NaBiS2 (sodium bismuth disulfide) (space group No. 141) by GLLB-SC => electron effective mass 0.18 electron masses
Hf3Nb2C5 (space group R-3m), +2.4% biaxial strain in the (0001) plane by DFT (LDA) => lattice constant a 3.271 Å, lattice constant c 38.55 Å, density 10.89 g/cm³, mean distance to the nearest neighbour 2.278 Å, shortest distance from Nb to its first shell of neighbours 2.249 Å, longest distance from Nb to its first shell of neighbours 2.271 Å
AlCl3 (space group C2/m), +2% biaxial strain in the (001) plane by hybrid DFT (HSE06) => theoretical band gap 6.57 eV
cubic PbHfO3 (space group Pm-3m), started as Pmmm by DFT (r2SCAN) (remark: doubtful: it includes the strain energy of another functional's geometry) => energy relative to the Pm-3m structure 0.02 meV/atom
Ga5PAs4 (space group R3m) by DFT-PBEsol => formation energy -0.33 eV per atom
GaInSc2Se6 (space group No. 146), +1% isotropic strain within the (0001) plane by GLLB-SC => electron effective mass 0.48 electron masses
Ge5SiN8 (space group F-43m), +1.5% uniaxial strain along [001], other dimensions held by DFT-PBE => electron effective mass 0.40 electron masses
Ag4MgSn (space group No. 216) by DFT-PBE => density 7.888 g/cm³, mean distance to the nearest neighbour 2.930 Å, lattice constant a 7.850 Å, mean distance from the Ag site to its 6 nearest neighbours 2.775 Å